{"formula": "Mg2HgSe3", "sg": "Cc, monoclinic", "xc": "r²SCAN+rVV10 and r²SCAN", "remark": "signs depend on the cell's orientation", "d11 coefficient [pC/N]": 4.8, "d12 coefficient [pC/N]": -4.7, "d13 coefficient [pC/N]": -0.1, "d15 coefficient [pC/N]": 7.4, "d24 coefficient [pC/N]": 8.9, "d26 coefficient [pC/N]": -8.4}
{"formula": "CdInPSe", "sg": "R3m, rhombohedral", "xc": "r²SCAN+rVV10 and r²SCAN", "remark": "signs depend on the cell's orientation", "d15 coefficient [pC/N]": -2.1, "d22 coefficient [pC/N]": -1.5, "d31 coefficient [pC/N]": -1.3, "d33 coefficient [pC/N]": 2.5}
{"formula": "MgCdSe2", "sg": "Pmc2_1, orthorhombic", "xc": "r²SCAN+rVV10 and r²SCAN", "remark": "signs depend on the cell's orientation", "d15 coefficient [pC/N]": 12.1, "d24 coefficient [pC/N]": 12.1, "d31 coefficient [pC/N]": 4.6, "d32 coefficient [pC/N]": 4.4, "d33 coefficient [pC/N]": -8.7}
{"formula": "Hf2Ru3Sb2", "sg": "R3m", "xc": "DFT-r2SCAN", "remark": "signs depend on the cell's orientation", "d15 coefficient [pC/N]": 2.6, "d22 coefficient [pC/N]": 1.4, "d31 coefficient [pC/N]": -0.4, "d33 coefficient [pC/N]": 0.4}
{"formula": "Ga2GeS", "sg": "I-42d", "xc": "DFT-r2SCAN", "remark": "signs depend on the cell's orientation", "d14 coefficient [pC/N]": 9.5, "d36 coefficient [pC/N]": 7.3}
{"formula": "Ba3Pb2(BO3)3Cl", "sg": "C222_1, orthorhombic", "xc": "DFT-r2SCAN", "remark": "signs depend on the cell's orientation", "d14 coefficient [pC/N]": 5.6, "d25 coefficient [pC/N]": 4.3, "d36 coefficient [pC/N]": -5.1}
{"formula": "Dy3FeGaS7", "sg": "P63", "xc": "r²SCAN and HSE06", "remark": "signs depend on the cell's orientation", "d14 coefficient [pC/N]": -0.1, "d15 coefficient [pC/N]": -3.8, "d31 coefficient [pC/N]": -3.6, "d33 coefficient [pC/N]": 12.1}
{"formula": "MnTiV2O6", "sg": "P1, triclinic", "xc": "r²SCAN+U and HSE06", "remark": "signs depend on the cell's orientation", "d31 coefficient [pC/N]": -1.3, "d32 coefficient [pC/N]": -0.9, "d33 coefficient [pC/N]": 1.2, "d34 coefficient [pC/N]": -2.4, "d35 coefficient [pC/N]": -0.6, "d36 coefficient [pC/N]": 0.5}
{"formula": "Zn2Sn2As3P", "sg": "C2", "xc": "r²SCAN+rVV10 and r²SCAN", "remark": "signs depend on the cell's orientation", "d14 coefficient [pC/N]": -0.4, "d16 coefficient [pC/N]": 0.8, "d21 coefficient [pC/N]": 0.5, "d22 coefficient [pC/N]": -0.1, "d23 coefficient [pC/N]": 0.1, "d25 coefficient [pC/N]": -0.9}
{"formula": "germanium selenide", "sg": "R3m, rhombohedral", "xc": "DFT-r2SCAN", "remark": "signs depend on the cell's orientation", "d15 coefficient [pC/N]": 105, "d22 coefficient [pC/N]": -44.5, "d31 coefficient [pC/N]": -24.6, "d33 coefficient [pC/N]": 122}
{"formula": "Bi4FeAl7O18", "sg": "P2", "xc": "r²SCAN+U and HSE06", "remark": "signs depend on the cell's orientation", "d14 coefficient [pC/N]": 0.2, "d16 coefficient [pC/N]": 0.7, "d21 coefficient [pC/N]": 0.2, "d22 coefficient [pC/N]": 0.1, "d23 coefficient [pC/N]": 0.1, "d25 coefficient [pC/N]": 0.3}
{"formula": "Cu2MgSiSe2S2", "sg": "C2", "xc": "DFT-r2SCAN", "remark": "signs depend on the cell's orientation", "d34 coefficient [pC/N]": 4.0, "d36 coefficient [pC/N]": 1.2}
{"formula": "YAlSe3", "sg": "Pm, monoclinic", "xc": "r²SCAN+rVV10 and r²SCAN", "remark": "signs depend on the cell's orientation", "d31 coefficient [pC/N]": -3.5, "d32 coefficient [pC/N]": 2.3, "d33 coefficient [pC/N]": 2.6, "d35 coefficient [pC/N]": 4.1}
{"formula": "Sr2YAlTe5", "sg": "Cmc2_1, orthorhombic", "xc": "r²SCAN+rVV10 and r²SCAN", "remark": "signs depend on the cell's orientation", "d15 coefficient [pC/N]": 2.8, "d24 coefficient [pC/N]": 0.8, "d31 coefficient [pC/N]": 1.3, "d32 coefficient [pC/N]": 7.3, "d33 coefficient [pC/N]": -5.3}
{"formula": "BaSb", "sg": "P-62m, hexagonal", "xc": "r²SCAN+rVV10 and r²SCAN", "remark": "signs depend on the cell's orientation", "d11 coefficient [pC/N]": -1.5}
{"formula": "Zn4Te3Se", "sg": "P-43m, cubic", "xc": "r²SCAN+rVV10 and r²SCAN", "remark": "signs depend on the cell's orientation", "d14 coefficient [pC/N]": 1.3}
{"formula": "MnSnGeO6", "sg": "P4_2nm, tetragonal", "xc": "r²SCAN+U and HSE06", "remark": "signs depend on the cell's orientation", "d15 coefficient [pC/N]": 0.8, "d31 coefficient [pC/N]": 0.1, "d33 coefficient [pC/N]": 0.0}
{"formula": "BaAg2GeTeS3", "sg": "P1", "xc": "r²SCAN+rVV10 and r²SCAN", "remark": "signs depend on the cell's orientation", "d11 coefficient [pC/N]": -12.9, "d12 coefficient [pC/N]": 9.4, "d13 coefficient [pC/N]": -7.5, "d14 coefficient [pC/N]": 2.1, "d15 coefficient [pC/N]": 11.5, "d16 coefficient [pC/N]": 6.0}
{"formula": "KGa3", "sg": "I-4m2, tetragonal", "xc": "DFT-r2SCAN", "remark": "signs depend on the cell's orientation", "d15 coefficient [pC/N]": 4.4, "d31 coefficient [pC/N]": -0.1}
{"formula": "Al4SnO7", "sg": "Pmn2_1, orthorhombic", "xc": "DFT-r2SCAN", "remark": "signs depend on the cell's orientation", "d15 coefficient [pC/N]": -4.4, "d24 coefficient [pC/N]": -6.8, "d31 coefficient [pC/N]": -0.5, "d32 coefficient [pC/N]": 0.2, "d33 coefficient [pC/N]": -11.2}
{"formula": "lithium vanadium pyrophosphate", "sg": "P2_1, monoclinic", "xc": "r²SCAN+U and HSE06", "remark": "signs depend on the cell's orientation", "d34 coefficient [pC/N]": 3.5, "d36 coefficient [pC/N]": 0.1}
{"formula": "ST12 germanium", "xc": "DFT-r2SCAN", "remark": "signs depend on the cell's orientation", "d14 coefficient [pC/N]": -3.6}
{"formula": "manganese gallium selenide", "sg": "I-42m, tetragonal", "xc": "r²SCAN and PBEsol+U", "remark": "signs depend on the cell's orientation", "d14 coefficient [pC/N]": -3.0, "d36 coefficient [pC/N]": -0.5}
{"formula": "Ga2Te2Se", "sg": "Cc", "xc": "r²SCAN+rVV10 and r²SCAN", "remark": "signs depend on the cell's orientation", "d31 coefficient [pC/N]": 0.2, "d32 coefficient [pC/N]": -3.8, "d33 coefficient [pC/N]": 3.8, "d35 coefficient [pC/N]": -1.9}